| compound | space group | case | observed | method | remark | result |
|---|---|---|---|---|---|---|
| V2WMo | Fm-3m | - | - | HSEsol | without LO-TO splitting | highest-frequency Γ mode without LO–TO splitting 308 cm⁻¹ |
| AlB2-type titanium diboride | - | uniaxially strained by -0.75% along [11-20] | unstrained TiB2 (P6/mmm): band gap = 0 eV (a metal, no gap) | MS1 | - | computed band gap 0.00 eV |
| CsTl2InCl6 | R3 | - | - | B3PW91 | - | computed band gap 4.98 eV |
| Ir2Si3 | P63/mmc | - | - | HSE06 | without LO-TO splitting | highest-frequency Γ mode without LO–TO splitting 392 cm⁻¹ |